DFT results

PBE gives the (110) surface of alpha-WB [I41/amd] (5.6 Å film) an average distance from each atom to its closest neighbor of 2.075 Å, a slab thickness between the outermost nuclei of 4.495 Å and a shortest interatomic distance d_min of 1.823 Å.